Computed values

TS2 for cleavage of the Zr–O bond of the ZrO2 model cluster Zr(OH)3-OZr(OH)3 by H3PO4 in water, 3 further explicit waters, etchant at 1 mol/L, a path on which the metal first binds the new group; at this point: H transfer by ωB97M-V/SMD//B3LYP-D4 -> Zr-O Wiberg bond order (bond to the leaving group) 0.53, intrinsic atomic orbital charge on the central Zr 1.73 e, intrinsic atomic orbital charge on the leaving O -0.84 e
first intermediate species in the splitting of the Zr–O linkage of Zr(OH)3–OZr(OH)3 (a molecular cluster model of ZrO2) by H3PO4 attack in water, 2 further explicit waters, etchant at 1 mol/L, a path on which the metal first binds the new group; at this point: with the bond whole and a new group other than water on the metal by ωB97M-V/SMD//B3LYP-D4 -> Zr-O Wiberg bond order (bond to the leaving group) 0.81, intrinsic atomic orbital charge on the central Zr 1.70 e, intrinsic atomic orbital charge on the leaving O -0.81 e